Simulation summary

1. VPd3 in Pm-3m, La substituting for V, 1 in 8: SOGGA (remark: doubtful) net spin magnetisation per cell 7.774 Bohr magnetons
2. EuMg2H6 in P4/mmm, Pb_Mg, 1 out of 8: r2SCAN (remark: doubtful) net spin magnetisation per cell 28 Bohr magnetons, largest local spin magnetic moment μ_spin 6.763 Bohr magnetons
3. wolframite-type nickel molybdate in P2/c, Be_Ni, 1 out of 4: PBEsol (remark: not the ground state) net spin magnetisation per cell 6 Bohr magnetons, largest local spin magnetic moment μ_spin 1.497 Bohr magnetons
4. Zn2HfO4 in C2/m, Sb_Zn, 1 out of 10: r2SCAN+D3(BJ)-ATM net spin magnetisation per cell 1 Bohr magnetons, largest local spin magnetic moment μ_spin 0.143 Bohr magnetons
5. MgLa2GeO6 in R-3, Cu substituting for Ge, 1 in 4: r2SCAN+rVV10 net spin magnetisation per cell 1 Bohr magnetons, largest local spin magnetic moment μ_spin 0.589 Bohr magnetons
6. ZrVO4 in C2/m, neutral Ar_i, 36-atom host supercell: r2SCAN+rVV10 net spin magnetisation per cell 6 Bohr magnetons, largest local spin magnetic moment μ_spin 0.786 Bohr magnetons
7. Mg2Sn2GeO8 in C2/m, Ga_Sn, 1 out of 4: OFR2 net spin magnetisation per cell 1 Bohr magnetons, largest local spin magnetic moment μ_spin 0.453 Bohr magnetons
8. MnFe2Al in I4/mmm, Si_Al, 1 out of 8: r2SCAN (remark: doubtful: the moment doesn't fit the electron count, so bands are partly filled on this k-mesh) net spin magnetisation per cell 2.127 Bohr magnetons, largest local spin magnetic moment μ_spin 3.158 Bohr magnetons
9. Sc2CoSnO6 in R3, P substituting for O (site 1 of 2), 1 in 24: PBEsol net spin magnetisation per cell 11 Bohr magnetons, largest local spin magnetic moment μ_spin 2.522 Bohr magnetons
10. SrBi2S4 in Cmcm, As_S (next to 4 Bi), 12.5% As substitution: PBEsol net spin magnetisation per cell 0.944 Bohr magnetons, largest local spin magnetic moment μ_spin 0.477 Bohr magnetons
11. Sn2HfSiO6 in R3, neutral Sn interstitial, 40-atom cell: rVV10 (remark: doubtful) net spin magnetisation per cell 0.000 Bohr magnetons, largest local spin magnetic moment μ_spin 0.000 Bohr magnetons
12. bismuth tantalate (BiTaO4) in P-1, Nb_Bi (site 1 of 2), 1 out of 4: PBEsol+U net spin magnetisation per cell 1.998 Bohr magnetons
13. Ge11Si5 in Cm, neutral V_Ge (site 8 of 11), 48-atom host supercell: r2SCAN (remark: doubtful) net spin magnetisation per cell 0.222 Bohr magnetons, largest local spin magnetic moment μ_spin 0.046 Bohr magnetons
14. Cd5Zn2Se7 in R3m, Bi_Se (site 3 of 7), 1 out of 21: PBEsol (remark: doubtful: the moment doesn't fit the electron count, so bands are partly filled on this k-mesh) net spin magnetisation per cell 0.750 Bohr magnetons, largest local spin magnetic moment μ_spin 0.145 Bohr magnetons
15. RaCd2P2 in I4/mmm, neutral V_P, 25-atom host supercell: mBJ net spin magnetisation per cell 1 Bohr magnetons, largest local spin magnetic moment μ_spin 0.039 Bohr magnetons
16. vacancy-ordered double perovskite rubidium hexabromotitanate(IV), neutral Br_i, 36-atom host supercell: vdW-DF-cx (remark: doubtful) net spin magnetisation per cell 0.000 Bohr magnetons, largest local spin magnetic moment μ_spin 0.001 Bohr magnetons
17. zinc-blende GaP in F-43m, Ag substituting for Ga, 1 in 27: r2SCAN (remark: doubtful: the moment doesn't fit the electron count, so bands are partly filled on this k-mesh) net spin magnetisation per cell 1.25 Bohr magnetons, largest local spin magnetic moment μ_spin 0.140 Bohr magnetons
18. Sc3GaO6 in R-3, Ge_Ga (site 1 of 2), 1 out of 4: M05 (remark: doubtful) net spin magnetisation per cell 0.000 Bohr magnetons, largest local spin magnetic moment μ_spin 0.000 Bohr magnetons
19. Cd6S5Se in C222, P substituting for S (site 2 of 3), 1 in 10: LDA (remark: doubtful) net spin magnetisation per cell 0.186 Bohr magnetons, largest local spin magnetic moment μ_spin 0.099 Bohr magnetons
20. Na2SrSnCl6 in R3, Ca_Na (site 1 of 2), 1 out of 8: r2SCAN+rVV10 net spin magnetisation per cell 1 Bohr magnetons, largest local spin magnetic moment μ_spin 0.118 Bohr magnetons
21. La3Mn2Sb3O14 in R-3m, Ge_Sb, 1 out of 6: LDA net spin magnetisation per cell 19 Bohr magnetons, largest local spin magnetic moment μ_spin 4.770 Bohr magnetons
22. barium hexaboride (BaB6) in Pm-3m, Cl_B, 2.08% Cl substitution: PBEsol (remark: doubtful) net spin magnetisation per cell 0.296 Bohr magnetons, largest local spin magnetic moment μ_spin 0.015 Bohr magnetons
23. chalcopyrite silver aluminum sulfide, Ta_Ag, 1 out of 10: PBEsol net spin magnetisation per cell 3.926 Bohr magnetons, largest local spin magnetic moment μ_spin 1.541 Bohr magnetons
24. layered perovskite Rb2NiF4, neutral V_Ni, 28-atom host supercell: DD-RSH-CAM net spin magnetisation per cell 0.000 Bohr magnetons, largest local spin magnetic moment μ_spin 1.854 Bohr magnetons